Computed values

compound, space group, case, functional, remark, result
a-InGaZnO (In:Ga:Zn = 1:2:1), -, "H atom (neighbours Zn at 1.68 Å (which has 4 O), In at 1.82 Å (5 O); nearest O at 2.45 and 2.65 Å) at an O vacancy holding one H (charge 0; as H on metal; the missing O was bonded to 1 In, 1 Ga and 1 Zn; nearest metals In at 2.0 Å, Zn at 2.1 Å, Ga at 2.5 Å, Ga at 3.2 Å and Zn at 3.5 Å)", HSE06 on r2SCAN geometries, a learned potential made the glass; this form is never the stable one in HSE06, net s spin on the atom (in its PAW sphere) 0.002 electrons
Ca-doped monoclinic Hf0.5Zr0.5O2 (P21/c) with Ca on 6.25% of cation sites and charge-compensating vacancies on 3.12% of O sites, -, "in-plane lattice fixed to the polar phase's (001) plane at -2% biaxial strain, most stable orientation of this phase, one Hf15Zr15Ca2O62 special quasirandom structure", r2SCAN+rVV10, -, effective coordination number of Ca 5.6; mean bond length of Ca 2.260 Å; effective coordination number of Hf 6.5; mean bond length of Hf 2.104 Å; effective coordination number of Zr 6.4; mean bond length of Zr 2.115 Å
cubic Ge, Fd-3m, "pulled along [111] under a steady isostatic pressure of 4 GPa, otherwise free to deform, stress and strain zeroed after pressurization", r²SCAN, -, "transverse strain (perpendicular to the load and to [1-10], at 15% tensile strain) -1.8 %; transverse strain (perpendicular to the load and to [1-10], at 17.5% tensile strain) -2.1 %; transverse strain (perpendicular to the load and to [1-10], at 20% tensile strain) -2.5 %; transverse strain (perpendicular to the load and to [1-10], at 22.5% tensile strain) -2.9 %; transverse strain (perpendicular to the load and to [1-10], at 25% tensile strain) -3.3 %"
gaseous Co(iPr-amd)⁻, -, "quartet, anion of: (N,N'-diisopropylacetamidinato)cobalt", ωB97X-D3(BJ), a ground state's spin is unsure, zero-point energy 6.619 eV